{"formula": "ZnHfP₂", "sg": "R3m", "case": "at 1 GPa", "xc": "GGA-PBE", "mean electron effective mass [electron masses]": 0.85}
{"formula": "Al₃PAs₂", "sg": "P3m1", "xc": "PBE+D3", "mean electron effective mass [electron masses]": 0.33}
{"formula": "nickel phosphorus trisulfide", "sg": "C2/m", "case": "+1% (001) biaxial strain", "xc": "DFT-LDA", "remark": "doubtful: the gap is so narrow that the bands may be inverted", "mean electron effective mass [electron masses]": 1.19}
{"formula": "Si₂GeN₄", "sg": "P2₁/m", "case": "+2% [100] uniaxial strain, lateral dimensions fixed", "xc": "GFN1-xTB (tight binding)", "mean electron effective mass [electron masses]": 1.08}
{"formula": "WMoS₄", "case": "2D sheet", "xc": "optB88-vdW", "mean electron effective mass [electron masses]": 0.41}
{"formula": "Sn3S2Se4", "sg": "P-3m1", "xc": "r2SCAN+D3(BJ)", "mean electron effective mass [electron masses]": 0.37}
{"formula": "ScYO₃", "sg": "R3c", "xc": "r²SCAN", "remark": "doubtful", "mean electron effective mass [electron masses]": 1.28}
{"formula": "GaAlAs₂", "sg": "P3m1", "case": "+1.5% (0001) biaxial strain", "xc": "GGA-PBE", "mean electron effective mass [electron masses]": 0.07}
{"formula": "CdMnSe₂", "sg": "Cm", "xc": "DFT-LDA", "mean electron effective mass [electron masses]": 0.14}
{"formula": "tantalum pentoxide", "sg": "Pmmn", "case": "+0.5% (100) biaxial strain", "xc": "GGA-PBEsol", "mean electron effective mass [electron masses]": 0.43}
{"formula": "Ba₃ZrHf₂O₉", "sg": "P4/mmm", "case": "+0.5% (001) biaxial strain", "xc": "GGA-PBE", "mean electron effective mass [electron masses]": 0.50}
{"formula": "antimony telluride", "case": "2D sheet", "xc": "r2SCAN+D4", "mean electron effective mass [electron masses]": 0.11}
{"formula": "Na₂MnZnSb₂", "sg": "P-4m2", "xc": "GGA-PBE", "mean electron effective mass [electron masses]": 0.22}
{"formula": "PbZnS₂", "sg": "R-3m", "xc": "LAK", "mean electron effective mass [electron masses]": 0.24}
{"formula": "Be₄I₅Br₃", "sg": "P1", "xc": "PBE+D3(BJ)", "mean electron effective mass [electron masses]": 0.91}
{"formula": "LaLuAl₂O₆", "sg": "R32", "case": "+1% (0001) biaxial strain", "xc": "GGA-PBE", "remark": "doubtful", "mean electron effective mass [electron masses]": 2.03}
{"formula": "Cd₂SSe", "case": "2D sheet", "xc": "GGA-PBEsol", "remark": "doubtful: the gap is so narrow that the bands may be inverted", "mean electron effective mass [electron masses]": 0.44}
{"formula": "Sc₃InAlN₅", "sg": "I4mm", "case": "+2% (110) biaxial strain", "xc": "GGA-PBEsol", "remark": "doubtful: the gap is so narrow that the bands may be inverted", "mean electron effective mass [electron masses]": 0.24}
{"formula": "scandium niobate", "sg": "P-4m2", "case": "at 4 GPa", "xc": "GGA-PBE", "remark": "doubtful", "mean electron effective mass [electron masses]": 0.62}
{"formula": "Mg2SnSiO6", "sg": "R3", "xc": "PBEsol+U", "mean electron effective mass [electron masses]": 0.35}
{"formula": "CaSrSn2O6", "sg": "P4/mmm", "case": "at 6 GPa", "xc": "GGA-PBE", "mean electron effective mass [electron masses]": 0.24}
{"formula": "In₂SiO₅", "sg": "Pnma", "xc": "rSCAN", "mean electron effective mass [electron masses]": 0.32}
{"formula": "KLiTe", "sg": "P4/nmm", "case": "+3% biaxial strain in the (001) plane", "xc": "r2SCAN+D3(BJ)", "mean electron effective mass [electron masses]": 0.27}
{"formula": "Li₂TaNbO₆", "sg": "R-3", "case": "+2.4% strain applied along the [1-100] axis", "xc": "GGA-PBE", "remark": "doubtful", "mean electron effective mass [electron masses]": 0.62}